DFT results

crystal & symmetry & system & method & result & lab value \\
\hline
Cs$_{3}$CuTiS$_{4}$ & P2/c, no. 13 & temperature: 300 & Boltzmann equation in r²SCAN & average lattice thermal conductivity at 300 K from the Boltzmann transport equation with r2SCAN 0.44 W/(m·K) & - \\
K2InSb2 & Pnma & temperature: 300 & Boltzmann equation in r²SCAN+rVV10 & average lattice thermal conductivity at 300 K from the Boltzmann transport equation with r2SCAN 0.33 W/(m·K); lattice contribution to the thermal conductivity along the least conducting axis at 300 K, calculated by solving the BTE with the r²SCAN functional 0.30 W/(m·K); highest-to-lowest directional ratio of lattice thermal conductivity κ$_{l}$ at 300 K obtained by solving the BTE with r2SCAN force constants 1.22; mean relative phonon linewidth at 300 K (dispersion-corrected r2SCAN) 4.6 %; wave-like tunneling fraction of the lattice thermal conductivity at 300 K from r2SCAN with van der Waals corrections 30 % & - \\
γ-Sr$_{2}$GeSe$_{4}$ & - & temperature: 300 & Boltzmann equation in r²SCAN & average lattice thermal conductivity at 300 K from the Boltzmann transport equation with r2SCAN 0.49 W/(m·K) & - \\
BaTm$_{2}$Se$_{4}$ & Pnma, no. 62 & - & Boltzmann equation in r²SCAN+rVV10 & average lattice thermal conductivity at 300 K from the Boltzmann transport equation with r2SCAN 2.56 W/(m·K); lattice contribution to the thermal conductivity along the least conducting axis at 300 K, calculated by solving the BTE with the r²SCAN functional 1.87 W/(m·K); wave-like tunneling fraction of the lattice thermal conductivity at 300 K from r2SCAN with van der Waals corrections 7 %; mean relative phonon linewidth at 300 K (dispersion-corrected r2SCAN) 1.1 %; highest-to-lowest directional ratio of lattice thermal conductivity κ$_{l}$ at 300 K obtained by solving the BTE with r2SCAN force constants 2.09 & - \\
OsTe2 & Pnnm & - & Boltzmann equation in r²SCAN & average lattice thermal conductivity at 300 K from the Boltzmann transport equation with r2SCAN 30.00 W/(m·K); lattice thermal conductivity κ$_{L}$ at 300 K with 50 nm grains (r2SCAN) 10.9 W/(m·K) & - \\
GaZrS$_{3}$ & P3m1, no. 156 & temperature: 300 & Boltzmann equation in r²SCAN+rVV10 & average lattice thermal conductivity at 300 K from the Boltzmann transport equation with r2SCAN 13.94 W/(m·K); lattice contribution to the thermal conductivity along the least conducting axis at 300 K, calculated by solving the BTE with the r²SCAN functional 0.89 W/(m·K); κ$_{L}$,max/κ$_{L}$,min (r2SCAN+vdW, 300 K) 22.9; mean relative phonon linewidth at 300 K (dispersion-corrected r2SCAN) 2.7 %; fractional contribution of intermode tunnelling to κ$_{ph}$ at T = 300 K from the phonon Boltzmann equation in r2SCAN 1 % & - \\
hexagonal B1 Cs1 Hf1 O4 & No. 189 & temperature: 300 & Boltzmann equation in r²SCAN & average lattice thermal conductivity at 300 K from the Boltzmann transport equation with r2SCAN 4.58 W/(m·K); r2SCAN phonon thermal conductivity κ$_{ph}$ in the direction of poorest heat conduction at 300 K 3.49 W/(m·K); maximum-to-minimum directional phonon thermal conductivity ratio at 300 K from the r²SCAN functional 1.9; r2SCAN average phonon linewidth-to-frequency ratio at 300 K 1.7 %; fractional contribution of intermode tunnelling to κ$_{ph}$ at T = 300 K from the phonon Boltzmann equation in r2SCAN 7 % & - \\
stolzite (lead tungstate) & - & temperature: 300 & Boltzmann equation in r²SCAN & average lattice thermal conductivity at 300 K from the Boltzmann transport equation with r2SCAN 1.44 W/(m·K); lattice contribution to the thermal conductivity along the least conducting axis at 300 K, calculated by solving the BTE with the r²SCAN functional 1.33 W/(m·K); highest-to-lowest directional ratio of lattice thermal conductivity κ$_{l}$ at 300 K obtained by solving the BTE with r2SCAN force constants 1.12 & - \\
PbSn$_{2}$O$_{6}$ & Cm, no. 8 & temperature: 300 & Boltzmann equation in r²SCAN & average lattice thermal conductivity at 300 K from the Boltzmann transport equation with r2SCAN 14.87 W/(m·K) & - \\
SrNiO$_{2}$ & Cmcm, no. 63 & - & Boltzmann equation in r²SCAN+U & average lattice thermal conductivity at 300 K from the Boltzmann transport equation with r2SCAN 5.66 W/(m·K) & - \\
Sr2YSbO6 & P21/c & - & Boltzmann equation in r²SCAN & average lattice thermal conductivity at 300 K from the Boltzmann transport equation with r2SCAN 3.38 W/(m·K) & - \\
CoRh(BO$_{3}$)$_{2}$ & R$\bar{3}$, no. 148 & temperature: 300, grain: 20 & Boltzmann equation in r²SCAN & average lattice thermal conductivity at 300 K from the Boltzmann transport equation with r2SCAN 59.76 W/(m·K); lattice contribution to the thermal conductivity along the least conducting axis at 300 K, calculated by solving the BTE with the r²SCAN functional 50.65 W/(m·K); highest-to-lowest directional ratio of lattice thermal conductivity κ$_{l}$ at 300 K obtained by solving the BTE with r2SCAN force constants 1.27; average phonon linewidth-to-frequency ratio at 300 K from the Boltzmann transport equation with r2SCAN 0.5 %; fractional contribution of intermode tunnelling to κ$_{ph}$ at T = 300 K from the phonon Boltzmann equation in r2SCAN 0.0 %; lattice thermal conductivity κ$_{L}$ at 300 K with 20 nm grains (r2SCAN) 11.6 W/(m·K) & - \\
1T-hafnium diselenide & - & - & Boltzmann equation in r²SCAN+D4 & average lattice thermal conductivity at 300 K from the Boltzmann transport equation with r2SCAN 8.18 W/(m·K) & - \\
K$_{2}$TlBi$_{2}$ & Pnma, no. 62 & temperature: 300 & Boltzmann equation in r²SCAN+rVV10 & average lattice thermal conductivity at 300 K from the Boltzmann transport equation with r2SCAN 0.24 W/(m·K); lattice contribution to the thermal conductivity along the least conducting axis at 300 K, calculated by solving the BTE with the r²SCAN functional 0.21 W/(m·K); highest-to-lowest directional ratio of lattice thermal conductivity κ$_{l}$ at 300 K obtained by solving the BTE with r2SCAN force constants 1.37; mean relative phonon linewidth at 300 K (dispersion-corrected r2SCAN) 5.0 %; wave-like tunneling fraction of the lattice thermal conductivity at 300 K from r2SCAN with van der Waals corrections 30 % & - \\
BaCdSbF & P4/nmm, no. 129 & - & Boltzmann equation in r²SCAN+rVV10 & average lattice thermal conductivity at 300 K from the Boltzmann transport equation with r2SCAN 2.51 W/(m·K) & - \\
lanthanum tungsten nitride (LaWN$_{3}$) & Pna2$_{1}$, no. 33 & temperature: 300 & Boltzmann equation in r²SCAN & average lattice thermal conductivity at 300 K from the Boltzmann transport equation with r2SCAN 5.11 W/(m·K); lattice contribution to the thermal conductivity along the least conducting axis at 300 K, calculated by solving the BTE with the r²SCAN functional 4.62 W/(m·K); highest-to-lowest directional ratio of lattice thermal conductivity κ$_{l}$ at 300 K obtained by solving the BTE with r2SCAN force constants 1.28 & - \\
Nb$_{3}$SeBr$_{7}$ & P3m1, no. 156 & - & Boltzmann equation in r²SCAN+D4 & average lattice thermal conductivity at 300 K from the Boltzmann transport equation with r2SCAN 3.87 W/(m·K); lattice contribution to the thermal conductivity along the least conducting axis at 300 K, calculated by solving the BTE with the r²SCAN functional 0.82 W/(m·K); fractional contribution of intermode tunnelling to κ$_{ph}$ at T = 300 K from the phonon Boltzmann equation in r2SCAN 2 % & - \\
Mg$_{2}$Al$_{2}$Se$_{5}$ & P$\bar{3}$m1, no. 164 & temperature: 300 & Boltzmann equation in r²SCAN+rVV10 & average lattice thermal conductivity at 300 K from the Boltzmann transport equation with r2SCAN 5.93 W/(m·K); lattice contribution to the thermal conductivity along the least conducting axis at 300 K, calculated by solving the BTE with the r²SCAN functional 1.07 W/(m·K); κ$_{L}$,max/κ$_{L}$,min (r2SCAN+vdW, 300 K) 7.8; mean relative phonon linewidth at 300 K (dispersion-corrected r2SCAN) 1.9 %; fractional contribution of intermode tunnelling to κ$_{ph}$ at T = 300 K from the phonon Boltzmann equation in r2SCAN 2 % & - \\
Sm3AgSiSe4S3 & P63 & temperature: 300 & Boltzmann equation in r²SCAN+rVV10 & average lattice thermal conductivity at 300 K from the Boltzmann transport equation with r2SCAN 1.34 W/(m·K); lattice contribution to the thermal conductivity along the least conducting axis at 300 K, calculated by solving the BTE with the r²SCAN functional 1.06 W/(m·K); highest-to-lowest directional ratio of lattice thermal conductivity κ$_{l}$ at 300 K obtained by solving the BTE with r2SCAN force constants 1.80; mean relative phonon linewidth at 300 K (dispersion-corrected r2SCAN) 1.9 %; wave-like tunneling fraction of the lattice thermal conductivity at 300 K from r2SCAN with van der Waals corrections 13 % & - \\
Sc$_{6}$WO$_{12}$ & R$\bar{3}$, no. 148 & - & Boltzmann equation in r²SCAN & average lattice thermal conductivity at 300 K from the Boltzmann transport equation with r2SCAN 5.99 W/(m·K) & - \\
vanadium pentoxide (V$_{2}$O$_{5}$) & C2/m, no. 12 & temperature: 300 & Boltzmann equation in r²SCAN+rVV10 & average lattice thermal conductivity at 300 K from the Boltzmann transport equation with r2SCAN 4.35 W/(m·K) & V2O5 (Pmmn): thermal conductivity 4.4 W/(m K) (298 K) \\
PrYO$_{2}$Te & P4/nmm, no. 129 & temperature: 300 & Boltzmann equation in r²SCAN & average lattice thermal conductivity at 300 K from the Boltzmann transport equation with r2SCAN 4.27 W/(m·K); r2SCAN phonon thermal conductivity κ$_{ph}$ in the direction of poorest heat conduction at 300 K 1.51 W/(m·K); maximum-to-minimum directional phonon thermal conductivity ratio at 300 K from the r²SCAN functional 3.7; r2SCAN average phonon linewidth-to-frequency ratio at 300 K 2.3 %; fractional contribution of intermode tunnelling to κ$_{ph}$ at T = 300 K from the phonon Boltzmann equation in r2SCAN 4 % & - \\
LaThN$_{2}$Br & P3m1, no. 156 & temperature: 300 & Boltzmann equation in r²SCAN+rVV10 & average lattice thermal conductivity at 300 K from the Boltzmann transport equation with r2SCAN 8.78 W/(m·K) & - \\
lanthanum oxytelluride (La$_{2}$O$_{2}$Te) & I4/mmm, no. 139 & temperature: 300 & Boltzmann equation in r²SCAN+rVV10 & average lattice thermal conductivity at 300 K from the Boltzmann transport equation with r2SCAN 8.96 W/(m·K) & - \\
AgGaO2 & Pna21 & temperature: 300 & Boltzmann equation in r²SCAN & average lattice thermal conductivity at 300 K from the Boltzmann transport equation with r2SCAN 0.90 W/(m·K) & - \\
CaBe$_{2}$As$_{2}$ & P$\bar{3}$m1, no. 164 & temperature: 300, grain: 50 & Boltzmann equation in r²SCAN+rVV10 & average lattice thermal conductivity at 300 K from the Boltzmann transport equation with r2SCAN 28.60 W/(m·K); lattice contribution to the thermal conductivity along the least conducting axis at 300 K, calculated by solving the BTE with the r²SCAN functional 17.39 W/(m·K); highest-to-lowest directional ratio of lattice thermal conductivity κ$_{l}$ at 300 K obtained by solving the BTE with r2SCAN force constants 1.97; average phonon linewidth-to-frequency ratio at 300 K from the Boltzmann transport equation with r2SCAN 0.6 %; fractional contribution of intermode tunnelling to κ$_{ph}$ at T = 300 K from the phonon Boltzmann equation in r2SCAN 0.0 %; lattice thermal conductivity at 300 K for a grain size of 50 nm (dispersion-corrected r2SCAN) 13.20 W/(m·K) & - \\
K$_{4}$HgP$_{2}$ & R$\bar{3}$m, no. 166 & temperature: 300 & Boltzmann equation in r²SCAN+rVV10 & average lattice thermal conductivity at 300 K from the Boltzmann transport equation with r2SCAN 1.47 W/(m·K) & - \\
Li$_{2}$Zn$_{3}$Mo$_{4}$N$_{8}$ & P$\bar{3}$m1, no. 164 & temperature: 300 & Boltzmann equation in r²SCAN & average lattice thermal conductivity at 300 K from the Boltzmann transport equation with r2SCAN 12.55 W/(m·K); r2SCAN phonon thermal conductivity κ$_{ph}$ in the direction of poorest heat conduction at 300 K 1.68 W/(m·K); maximum-to-minimum directional phonon thermal conductivity ratio at 300 K from the r²SCAN functional 10.7; r2SCAN average phonon linewidth-to-frequency ratio at 300 K 1.3 %; fractional contribution of intermode tunnelling to κ$_{ph}$ at T = 300 K from the phonon Boltzmann equation in r2SCAN 3 % & - \\
CaGaAlAs2 & R3m & temperature: 300, grain: 50 & Boltzmann equation in r²SCAN+rVV10 & average lattice thermal conductivity at 300 K from the Boltzmann transport equation with r2SCAN 7.17 W/(m·K); lattice contribution to the thermal conductivity along the least conducting axis at 300 K, calculated by solving the BTE with the r²SCAN functional 6.41 W/(m·K); highest-to-lowest directional ratio of lattice thermal conductivity κ$_{l}$ at 300 K obtained by solving the BTE with r2SCAN force constants 1.18; average phonon linewidth-to-frequency ratio at 300 K from the Boltzmann transport equation with r2SCAN 0.8 %; fractional contribution of intermode tunnelling to κ$_{ph}$ at T = 300 K from the phonon Boltzmann equation in r2SCAN 4 %; lattice thermal conductivity at 300 K for a grain size of 50 nm (dispersion-corrected r2SCAN) 3.5 W/(m·K) & - \\
Dy$_{2}$O$_{2}$Se & P$\bar{3}$m1, no. 164 & temperature: 300 & Boltzmann equation in r²SCAN & average lattice thermal conductivity at 300 K from the Boltzmann transport equation with r2SCAN 15.26 W/(m·K); r2SCAN phonon thermal conductivity κ$_{ph}$ in the direction of poorest heat conduction at 300 K 10.64 W/(m·K); maximum-to-minimum directional phonon thermal conductivity ratio at 300 K from the r²SCAN functional 1.7; r2SCAN average phonon linewidth-to-frequency ratio at 300 K 1.0 %; fractional contribution of intermode tunnelling to κ$_{ph}$ at T = 300 K from the phonon Boltzmann equation in r2SCAN 1 % & - \\
AlRhO$_{3}$ & P6$_{3}$/mmc, no. 194 & temperature: 300, grain: 20 & Boltzmann equation in r²SCAN & average lattice thermal conductivity at 300 K from the Boltzmann transport equation with r2SCAN 98.93 W/(m·K); lattice thermal conductivity κ$_{L}$ at 300 K with 20 nm grains (r2SCAN) 19.4 W/(m·K) & - \\
PtGeO$_{4}$ & Fdd2, no. 43 & temperature: 300, grain: 20 & Boltzmann equation in r²SCAN & average lattice thermal conductivity at 300 K from the Boltzmann transport equation with r2SCAN 23.25 W/(m·K); lattice contribution to the thermal conductivity along the least conducting axis at 300 K, calculated by solving the BTE with the r²SCAN functional 18.55 W/(m·K); highest-to-lowest directional ratio of lattice thermal conductivity κ$_{l}$ at 300 K obtained by solving the BTE with r2SCAN force constants 1.71; average phonon linewidth-to-frequency ratio at 300 K from the Boltzmann transport equation with r2SCAN 0.8 %; fractional contribution of intermode tunnelling to κ$_{ph}$ at T = 300 K from the phonon Boltzmann equation in r2SCAN 2 %; lattice thermal conductivity κ$_{L}$ at 300 K with 20 nm grains (r2SCAN) 7.6 W/(m·K) & - \\